First-principles data

According to DFT-PBE, the Mg-Y-Ni compound MgY₂Ni₂ (space group P4/mbm) has a net spin moment of 0.00 μB/atom.
At the DFT-PBEsol level, the Co-Ag-Ni compound CoAgNi (space group P3m1) (-0.75% uniaxial deformation along [0001]) (remark: doubtful) shows a net spin moment of 0.00 μB/atom.